With HSE, we obtain for near-interfacial nitrogen vacancy in the Al2O3/Al0.25Ga0.75N(0001) system (4.0 Å into the Al0.25Ga0.75N from interface 1, the Ga face, (0001), of Al0.25Ga0.75N against Al2O3, at a site bonded to 2 Al + 2 Ga, Fermi level at the VBM of Al0.25Ga0.75N, against N2 molecules) (remark: one site in one model; not checked against measurements) an E^f (q = +3) of 0.51 eV, an E^f (q = +2) of 1.12 eV, an E^f (q = +1) of 1.72 eV, an E^f (q = 0) of 5.04 eV and an E^f (q = -1) of 8.60 eV.
Calculations on a C atom (in CHO2; bonded to H and 2 O) of reacted HCOOH (split into CHO2 (on Hf) and H (on O)) on hydroxylated monoclinic HfO2(-111), with 2.3 terminal OH and 2.3 bridging OH per nm² (coverage 0.76 per nm²) with HSE06 ΔSCF on r2SCAN+rVV10 geometries (remark: not checked against measurements; other products may be lower; less sure, as electrons probably drifted into a level that the hole pulls down) yield a C 1s BE relative to that of C coordinated to H and 2 O in HCOOH vapor of -1.66 eV.
With r2SCAN+rVV10, we obtain for a C atom (in C5HF6O2, which has no bond to the surface; bonded to 3 F and C; one of 2 alike) of reacted hexafluoroacetylacetone (enol) (split into C5HF6O2 (with no bond to the surface) and H (on N)) on AlN(0001), with NH2 on three in four of the top Al atoms and NH3 on the rest (coverage 1.00 per nm²) (remark: the slab has an unscreened polarization field; other products may be lower) a smallest bonded C–F distance of 1.34 Å, a d_max(C–F) of 1.36 Å, an interatomic distance between bonded C atoms of 1.55 Å and a vertical offset Δz from the highest non-H atom of the pre-adsorption surface of 3.4 Å.
Calculations on trisilylamine adsorbed on 4H-SiC(0001), with one OH on each top Si atom (non-dissociative adsorption, θ = 1.02 nm⁻²) with rev-vdW-DF2//r2SCAN+rVV10 (remark: not checked against measurements; an idealized termination) yield an energy of adsorption, negative when adsorption is favorable of -0.44 eV.
Calculations on the reaction aniline → C6H7N* (in which its C bonds to the surface's O) on Ru(0001) surface covered by a quarter monolayer of oxygen on hcp sites in a (2×2) pattern (1.01 nm² surface unit cell) with RPBE//r2SCAN+rVV10 (remark: not checked against measurements) yield a ΔE, separated reactants → adsorbed products, annealed surface of 0.62 eV.
With r2SCAN+rVV10, we obtain for tetragonal (P42/nmc) Hf0.5Zr0.5O2 with Y on 12.5% of the cation sites and compensating vacancies on 3.12% of the O sites (stress-free, one quasi-random Hf14Zr14Y4O62 cell) a mass density ρ of 7.913 g/cm³ and an effective polar phonon wavenumber of 241 cm-1.
Calculations on the point defect Na_i in zircon-type ZrSiO4 (most stable configuration on the diffusion path) with HSE (remark: not checked against measurements) yield a P_min (q = +1, EF at VBM), lowest principal value of the elastic dipole tensor Pij (P > 0 for expansion) of 3.5 eV, an intermediate principal value of the elastic dipole tensor (positive = expansive) for charge state +1, Fermi level at the VBM of 10.7 eV and an elastic dipole tensor, max. principal value (q = +1, EF at VBM, > 0 for expansion) of 16.8 eV.
With HSE06 on r2SCAN+rVV10 geometries, we obtain for the (010) 180° domain wall in orthorhombic Pca21 Hf0.5Zr0.5O2 (with the tetragonal pattern kept and the polar layers shifted by half a cell, cations ordered in planes that alternate along c) (remark: not checked against measurements) a theoretical electronic band gap (of a single domain, on the supercell's k-mesh) of 5.62 eV, a theoretical electronic band gap (with the walls, on the supercell's k-mesh) of 5.59 eV, a VBM shift relative to a single domain of 0.05 eV and a CBM relative to the single-domain CBM of 0.01 eV.
Calculations on an In atom (bonded to 6 O at 2.12 to 2.61 Å) in amorphous In-Ga oxide (In:Ga = 3:1) (defect-free, quenched sample 3) with r2SCAN with semicore states (remark: such values missed their lab check, which had only other elements; a learned potential made the glass) yield a ¹¹⁵In quadrupole coupling C_Q (eQV_zz/h) of 146 MHz.
With r2SCAN on HSE06 geometries, we obtain for the O_i-Si_In complex in bixbyite In2O3 (charge +2, spin 1/2, on the In site with 6 O at a mean 2.19 Å, about C1 symmetry, nucleus: In with 6 O at 2.11 to 2.21 Å, 2.6 Å from the atom with the most spin) an e²Qq/h of ¹¹⁵In of -111 MHz and a Voronoi atomic spin population ρ of -0.002 electrons.
With ωB97X-D3(BJ), we obtain for gaseous PtBr3⁺ (singlet, cation of: platinum tribromide) a zero point energy (ZPE) of 0.065 eV.
With r2SCAN+rVV10, we obtain for the reaction Y* + 3 F* + 3 SiCl4(g) → Y vacancy + YCl3(g) + 3 SiFCl3(g) at a top Y atom (originally bonded to 3 O and 3 F) on fluorinated Y2O3(111) surface of the bixbyite phase at a F coverage of 3.1 nm⁻² (surface unit cell of 1.94 nm²) (remark: this method missed its lab check on which materials etch) a net reaction energy per atom removed of 7.23 eV.
Calculations on a pair of neutral C and Ag atoms in vacuum (lowest electronic state found, relative to the separated-atom limit) with scalar-relativistic r2SCAN (remark: not checked against measurements) yield an interaction energy ΔE_int at 0.15 Å of 9286.6 eV, an interaction energy ΔE_int at 0.2 Å of 5467.7 eV, an interaction energy ΔE_int at 0.25 Å of 3436.9 eV, an interaction energy ΔE_int at 0.3 Å of 2248.8 eV, an interaction energy ΔE_int at 0.35 Å of 1532.0 eV and an interaction energy ΔE_int at 0.4 Å of 1085.4 eV.
With r2SCAN + T-matrix and Boltzmann transport, we obtain for Ge on Al's site in alpha-Al2O3 in R-3c (charge -1, no free-carrier scattering, 1e20 defects/cm³) (remark: this method missed its lab check on dopants that give free carriers; the defect's scattering is probably a little low) a ⟨τph-def⁻¹⟩ at 2 THz (IFC perturbation only) of 0.60 ns⁻¹, a ⟨τph-def⁻¹⟩ at 3 THz (IFC perturbation only) of 3.2 ns⁻¹, a ⟨τph-def⁻¹⟩ at 4 THz (IFC perturbation only) of 12 ns⁻¹, a ⟨τph-def⁻¹⟩ at 6 THz (IFC perturbation only) of 140 ns⁻¹, a ⟨τph-def⁻¹⟩ at 8 THz (IFC perturbation only) of 160 ns⁻¹ and a ⟨τph-def⁻¹⟩ at 12 THz (IFC perturbation only) of 180 ns⁻¹.
With r2SCAN+rVV10, we obtain for an unsupported 6-cation-layer slab model of the brookite TiO2 (100) surface (indexed with a = 9.2 Å, b = 5.4 Å, c = 5.1 Å, coverage of 3 H2O per 28 Å² on each surface) (remark: not checked against measurements; these methods wrongly put other TiO2 phases below rutile) a total energy minus the energies of bulk rutile (P42/mnm) and isolated H2O at 0 K of -185.3 meV per cation and an excess energy of the underlying bulk polymorph over bulk rutile (P42/mnm) of -15.8 meV per cation.
Calculations on the gas-phase dissociative ionization e⁻ + ReO2(OMe) → ReO2 + OCH3⁺ (rearranged) + 2 e⁻ with PBE0-D3(BJ)//ωB97X-D3(BJ) (remark: not checked against measurements) yield a thermochemical onset at 0 K of 11.98 eV.